PBEsol on r2SCAN+rVV10 geometries gives a free-standing (001) slab of polar orthorhombic (Pca21) ZrO2 with 6 cation layers (polar c axis, 1×2 cell, 2 OH⁻ on the P+ face, 2 H⁺ on the P− face and 1 Hf_Zr per 53 Å², Hf in the P+ surface cation layer) (remark: not checked against measurements) a solution energy (taking up monoclinic HfO2 and giving off monoclinic ZrO2) of 0.022 eV per Hf.